First-principles data

An Al dopant on a Fe site (AlFe) in cadmium iron oxide in I4_1/amd (1 in 8) was studied in DFT (PBEsol), where its total spin magnetic moment of the cell equals 4.995 μB and its maximum local spin moment equals 3.734 μB.
Within DFT-LDA, a neutral O interstitial (O_i) in ordered CuIn0.5Ga0.5O2 in P-3m1 (32-atom cell) is found to have a total spin magnetic moment of the cell of 0.000 μB and a maximum local spin moment of 0.000 μB.
A neutral As vacancy (VAs) (site 2 of 3) in ordered In0.6Al0.4P0.4As0.6 in Cm (30-atom cell) was studied in DFT-LDA (remark: doubtful), where its total spin magnetic moment of the cell equals 0.259 μB and its maximum local spin moment equals 0.073 μB.
Within BLYP, a neutral Ti vacancy (VTi) in magnesium titanium trioxide in C2/m (30-atom cell) is found to have a total spin magnetic moment of the cell of 4 μB and a maximum local spin moment of 1.168 μB.